First-principles data

formula; symmetry; case; theory; remark; result
ordered CdSe0.4Te0.6; Cm, No. 8; Bi_Te (site 1 of 3), site fraction 1/9; PBE; -; "length of lattice vector a 7.864 Å; cell length b 4.544 Å; c-axis lattice parameter 18.89 Å; average distance from the dopant site to its 4 nearest neighbors 2.861 Å; change in average atomic volume 0.486 %"
HfTiVN3; P3m1, No. 156; -; PBE; doubtful; "length of lattice vector a 3.075 Å; c-axis lattice parameter 7.375 Å; theoretical density 8.779 g/cm3; average nearest-neighbour interatomic distance 2.140 Å; shortest interatomic contact 2.105 Å"
Au4N3F3; C2, No. 5; -; PBE; -; "length of lattice vector a 11.19 Å; cell length b 4.263 Å; c-axis lattice parameter 8.101 Å; theoretical density 9.514 g/cm3; average nearest-neighbour interatomic distance 2.042 Å; conventional-cell β 126.8 degrees"
Cu2InAlO4; P-3m1, No. 164; Zn_Al, site fraction 1/4; PBEsol; -; "length of lattice vector a 3.108 Å; c-axis lattice parameter 11.49 Å; average distance from the dopant site to its 6 nearest neighbors 2.137 Å; change in average atomic volume 2.136 %"
Al5P4As; I-4m2; -; PBEsol; -; "length of lattice vector a 3.902 Å; c-axis lattice parameter 27.58 Å"
HfNbSeSTe2; -; As_Se in a sheet, site fraction 1/6; PBEsol; -; "length of lattice vector a 7.187 Å; cell length b 12.47 Å; vertical distance between the top and bottom atoms 3.919 Å; average distance from the dopant site to its 3 nearest neighbors 2.594 Å; relative change in area per atom -0.016 %"
InAl2As3; I-4m2, No. 119; -; PBEsol; -; "length of lattice vector a 4.113 Å; c-axis lattice parameter 17.42 Å; theoretical density 4.436 g/cm3; average nearest-neighbour interatomic distance 2.493 Å; shortest interatomic contact 2.467 Å"
Hg3Al2S6; R3, No. 146; -; r2SCAN; -; "length of lattice vector a 6.993 Å; c-axis lattice parameter 19.14 Å"
ordered Ge0.5Si0.5O2; C2, No. 5; -; PBEsol; -; "length of lattice vector a 12.46 Å; cell length b 4.990 Å; c-axis lattice parameter 8.846 Å; theoretical density 2.759 g/cm3; average nearest-neighbour interatomic distance 1.667 Å; conventional-cell β 133.9 degrees"
Cu2ZnSnS4; I-4; Sb substituting for Sn, 1 in 4; PBE; -; "length of lattice vector a 5.487 Å; c-axis lattice parameter 10.95 Å; average distance from the dopant site to its 4 nearest neighbors 2.567 Å; change in average atomic volume 0.747 %"
Ba5Al5Pb; P-6m2, No. 187; La_Ba (5-fold site), site fraction 1/15; r2SCAN; -; "length of lattice vector a 6.051 Å; c-axis lattice parameter 11.17 Å; average distance from the dopant site to its 5 nearest neighbors 3.404 Å; change in average atomic volume -1.855 %"
HfTiGe2; Amm2; -; PBE; -; "length of lattice vector a 7.534 Å; cell length b 3.842 Å; c-axis lattice parameter 4.874 Å; theoretical density 8.747 g/cm3; average nearest-neighbour interatomic distance 2.662 Å; shortest interatomic contact 2.631 Å"